DFT results

At the PBEsol on HSE06 geometries level, Pt on Zr's site in monoclinic ZrO2 (space group P21/c) (charge +1, spin 1/2, about C1 symmetry, nucleus: Zr with 7 O at 2.03 to 2.38 Å, 2.38 Å from the atom with the most spin) (remark: hardly checked against measurements for such a metal; the isotropic part is numerically unsure by about 3 MHz; the isotropic part lacks core polarization) shows an isotropic ⁹¹Zr HFCC of 3.91 MHz.

According to r²SCAN on HSE06 geometries, a W atom occupying a Hf lattice site (W_Hf) in HfO4Zr (space group Pc) (polar orthorhombic phase, Hf and Zr in alternate (001) planes, charge 0, spin 1, about C1 symmetry, nucleus: Zr with 7 O at 2.04 to 2.26 Å, 3.44 Å from the atom with the most spin) (remark: hardly checked against measurements for such a metal; the isotropic part is numerically unsure by about 3 MHz; the isotropic part lacks core polarization; in a test radical the isotropic part was over 25% off the all-electron value) has an isotropic ⁹¹Zr HFCC of -6.04 MHz.